First-principles data

At the r²SCAN linear response level, tetragonal Mn2NaCsAs2 (P4/nmm) (transition: Néel) shows a Néel temperature in the mean-field approximation (linear response) of 1093 K, a Weiss constant θ from linear-response Jij of -2016 K and a spin-wave bandwidth (linear response) of 129 meV.
According to r²SCAN linear response, tetragonal TaFeO4 (I41md) (transition: Néel) has a Néel temperature in the mean-field approximation (linear response) of 462 K, a Weiss constant θ from linear-response Jij of -609 K and a spin-wave bandwidth (linear response) of 51 meV. Measurements on TaFeO4 (P42/mnm) find a Curie-Weiss temperature of -456 K.